First-principles data

optB88-vdW run on cubic GdB₆ (No. 221) (remark: in its own antiferromagnetic order) finished: total magnetic moment per atom = 0.0 μ_B/atom
rVV10 run on θ-Al₁₃Fe₄ finished: total magnetic moment per atom = 0.0 μ_B/atom
DFT-LDA run on orthorhombic GaY (No. 63) finished: total magnetic moment per atom = 0.0 μ_B/atom
HSE06+D3 run on monoclinic EuK₂GeSe₅ (No. 14) finished: total magnetic moment per atom = 0.8 μ_B/atom